Computed values

Within DD-PBE0 on HSE06 geometries, Br on O's site in β-Ga2O3 (space group C2/m) (charge +2, spin 1/2, on the O site with 3 Ga at a mean 1.91 Å, about C1 symmetry, nucleus: Br with 3 Ga at 2.48 to 2.64 Å and 2 O at 2.51 to 2.81 Å, part of the defect, 2.51 Å from the atom with the most spin) (remark: this charge is never the stable one; the isotropic part lacks core polarization) is found to have an isotropic hyperfine coupling constant a_iso of ⁷⁹Br of 349 MHz and an anisotropic ⁷⁹Br hyperfine constant b (A∥ = a + 2b) of 240 MHz.